| Compound | Symmetry | Case | Functional | Remark | Result |
|---|---|---|---|---|---|
| Ca-Ga-Al compound CaGa2Al2 | #139 | r2SCAN structure | PBEsol | - | Fermi velocity averaged over the Fermi surface 7.89 ×10⁵ m/s |
| aqueous equilibrium [TiO(H2O)5]²⁺ + HSO4⁻ + H⁺ ⇌ [Ti(SO4)(H2O)5]²⁺ + H2O | - | ligand, in any protonation state: sulfate | PBE0-D3(BJ)/SMD//B3LYP-D4 with no outer waters and a literature proton hydration energy | not checked against measurements, and ωB97M-V/SMD's mean absolute error on binding constants is 8.1 log units | logarithmic equilibrium constant log K at 25 °C -11.4 |
| α-cristobalite SiO2(101) surface with 4.9 single silanol groups per nm² | - | C atom (in a molecule with no bond to the surface; bonded to 4 C) of intact adsorbed tBuCOOH, coverage 0.61 per nm² | r²SCAN+rVV10 | - | min. C-C bond distance 1.52 Å; longest C–C bond length 1.54 Å; vertical position with respect to the top non-H surface atom prior to adsorption 2.6 Å |
| gaseous Y2(C4H14NSi2)6 in the saturated vapor over solid Y2(C4H14NSi2)6 (C4H14NSi2 has SMILES C[SiH](C)[N-][SiH](C)C) | - | molecular crystal, space group P-1, 2 formula units per primitive cell | rev-vdW-DF2 | this method missed its lab check on differences between like compounds; melting and decomposition are ignored; this method overstates metal-organics' vapor pressures, on average over tenfold; this functional's sublimation energies depend on the pseudopotentials | y_i at T_sat(1 Torr) 1.2e-07 |
| neutral S atom interacting with a neutral Mo atom in vacuum | - | lowest electronic state found, classical scattering by the repulsive part of the potential, S striking Mo at rest, by laboratory energy | scalar-relativistic r²SCAN | not checked against measurements | cross-section for nuclear stopping at an energy of 133 eV 192 eV Å²; cross-section for nuclear stopping at an energy of 400 eV 354 eV Å²; cross-section for nuclear stopping at an energy of 1334 eV 592 eV Å²; cross-section for nuclear stopping at an energy of 4002 eV 854 eV Å² |
| wurtzite AlN co-doped with Ga (16.7% of cation sites) and Y (16.7% of cation sites) | - | stress-free, one quasi-random Al32Ga8Y8N48 cell, single domain | PBEsol | not checked against measurements | elastic modulus C11 289 GPa; elastic modulus C12 134 GPa; elastic modulus C13 114 GPa; elastic modulus C33 271 GPa; elastic modulus C44 84 GPa |
| decomposition of chemisorbed or physisorbed SiH2Cl to surface-bound SiH2 and Cl on Co/Si-terminated CoSi(100) | - | - | RPBE//rev-vdW-DF2 | not checked against measurements | reaction energy with each species adsorbed separately 0.10 eV |
| amorphous 2:1:2 indium-gallium-zinc oxide | - | In atom (bonded to 6 O; 3.58 Å from the defect) at an O vacancy (charge 0; the missing O was bonded to 1 In, 1 Ga and 1 Zn; nearest metals Ga at 1.5 Å, Zn at 1.6 Å, In at 2.2 Å, Zn at 3.3 Å and Zn at 3.4 Å) | r2SCAN | not checked against measurements; a learned potential made the glass; with the core hole its sign may differ | initial-state In 1s core-level binding energy shift relative to the In average in the defect-free film -0.11 eV; initial-state In 1s core-level binding energy shift relative to the same atom in the defect-free structure -0.08 eV |